First-principles data

vdW-DF-cx predicts that 4H-Ge (P6_3/mmc, #194) has a GH of 39.07 GPa, a Young's modulus (Voigt–Reuss–Hill average) of 97.40 GPa, an elastic stiffness coefficient c11 of 118.2 GPa, an elastic stiffness coefficient c12 of 38.01 GPa, an elastic stiffness coefficient c13 of 30.70 GPa and an elastic stiffness coefficient c33 of 141.6 GPa. In experiments on Ge (Fd-3m), the shear modulus is 52 GPa (300 K) and the Young's modulus is 132 GPa. MACE-MPA-0 (machine-learned potential) predicts that monoclinic RuCd2Al (Pm, #6) has a GH of 26.71 GPa, a Young's modulus (Voigt–Reuss–Hill average) of 69.08 GPa, a Voigt-Reuss-Hill Poisson ratio ν_VRH of 0.293, a longitudinal sound velocity vl (polycrystalline) of 3.523 km/s, a transverse elastic wave velocity in the polycrystal of 1.906 km/s and an elastic-constant Debye temperature TD of 233.6 K. GLLB-SC gives orthorhombic SnSiO4 (Cmmm, #65) (at 6 GPa) a calculated energy gap of 4.92 eV. DFT-PBEsol gives monoclinic Fe3PtB4 (Pm, #6) a volume of 8.4 A^3/atom. DFT-r2SCAN gives rhombohedral Li4AgF5 (R-3m, #166) (+3% biaxial strain in the (0001) plane) a calculated energy gap of 2.56 eV. revTPSS predicts that TiVO4 (Cmmm) (remark: doubtful: it includes the strain energy of another functional's geometry) has a formation energy of -2.64 eV/atom. DFT-PBEsol predicts that tetragonal TaIrCo2 (P4/mmm, #123) has a formation energy of -0.42 eV/atom. SevenNet-l3i5 (machine-learned potential) predicts that tetragonal CoNiCuAl (I-4m2, #119) has a lowest zone-centre optic mode frequency (negative when imaginary) of 180.7 cm⁻¹. MACE-MPA-0 (machine-learned potential) predicts that rutile MgF2 has an elastic stiffness coefficient c44 of 54.83 GPa. As measured, it has a C44 of 55.2 GPa (single crystal, 298 K, ultrasonic pulse). DFT-PBE gives τ-Ti3Ni20B6 a volume of 10.0 A^3/atom. DFT-r2SCAN gives In2AlGaS6 (P1) a calculated energy gap of 1.99 eV. DFT-r2SCAN gives orthorhombic ZrSnSe4 (Cmmm, #65) a volume of 27.1 A^3/atom.